Calculated properties

HSE predicts that substitutional Al on an In site near the amorphous Al2O3/amorphous In3GaZn2O8 interface (0.1 angstroms inside the Al2O3 (amorphous) from interface 1) (remark: one site in one model; shallow levels aren't counted) has a thermodynamically stable charge state with E_F at the valence band maximum of amorphous In3GaZn2O8 of 2 e and a stable charge state at the CBM of amorphous In3GaZn2O8 of 0.00 e.
r²SCAN gives an O vacancy with added S near the interface of amorphous HfO2 on amorphous In3GaZn2O8 (0.5 Å into the amorphous In3GaZn2O8 from interface 1) (remark: one site in one model; shallow levels aren't counted) a thermodynamically stable charge state with E_F at the valence band maximum of amorphous In3GaZn2O8 of 2 e and a stable charge state at the CBM of amorphous In3GaZn2O8 of 0.00 e.